Computed values

Crystal & Symmetry & System & Functional & Result \\
\hline
(100) CdSb2 surface & Pna21 & slab thickness = 11.3 Å & r2SCAN & ⟨d_NN⟩ 2.806 Å; z_max − z_min of the slab's atomic positions 9.247 Å; min. internuclear distance 2.797 Å \\
SiO2 & - & (001) film, about 8 Å thick, with Hf for the outermost Si & PBE & ⟨d_NN⟩ 1.776 Å; thickness between the outermost atoms 7.042 Å; first-neighbor distance from a substitutional site to the film's host atoms 1.906 Å \\
(100) tetragonal lanthanum vanadate surface & I41/amd & slab thickness = 3.8 Å & PBE & ⟨d_NN⟩ 1.834 Å; z_max − z_min of the slab's atomic positions 2.552 Å; min. internuclear distance 1.704 Å \\
(11-20) Al5CuNiPt2 surface & P3m1 & slab thickness = 4.0 Å & PBEsol & ⟨d_NN⟩ 2.445 Å; z_max − z_min of the slab's atomic positions 2.300 Å; min. internuclear distance 2.418 Å \\
(001) MoTiN2O2 surface & C2/m & slab thickness = 12.6 Å & PBEsol & ⟨d_NN⟩ 1.840 Å; z_max − z_min of the slab's atomic positions 10.92 Å; min. internuclear distance 1.724 Å \\
(11-20) NiCo2Si6 surface & P-3m1 & slab thickness = 3.8 Å & LDA & ⟨d_NN⟩ 2.259 Å; z_max − z_min of the slab's atomic positions 2.046 Å; min. internuclear distance 2.240 Å \\
(001) rock-salt tin telluride surface & Fm-3m & slab thickness = 9.4 Å & PBEsol & ⟨d_NN⟩ 3.043 Å; z_max − z_min of the slab's atomic positions 6.162 Å; min. internuclear distance 3.005 Å \\
(110) AlCuRhNi surface & Pmm2 & slab thickness = 8.6 Å & PBEsol & ⟨d_NN⟩ 2.500 Å; z_max − z_min of the slab's atomic positions 6.780 Å; min. internuclear distance 2.437 Å \\
(11-20) ordered SnSi1.5Ge0.5C2 surface & P3m1 & slab thickness = 6.9 Å & PBE & ⟨d_NN⟩ 1.985 Å; z_max − z_min of the slab's atomic positions 6.765 Å; min. internuclear distance 1.778 Å \\
SrAl2Si2 & - & (11-20) film, about 8 Å thick (on the ordered crystal's own axes), with Y for the outermost Sr & PBEsol & ⟨d_NN⟩ 2.596 Å; thickness between the outermost atoms 6.541 Å; first-neighbor distance from a substitutional site to the film's host atoms 2.843 Å \\
CSi7 & Cm & (010) surface, 3.6 Å film & PBEsol & ⟨d_NN⟩ 2.040 Å; z_max − z_min of the slab's atomic positions 2.993 Å; min. internuclear distance 1.788 Å \\
AuBiAsCl & R3m & sheet, 2 layers & PBE+D3(BJ) & ⟨d_NN⟩ 2.758 Å; thickness between the outermost atoms 12.94 Å; average layer spacing d_avg 7.794 Å \\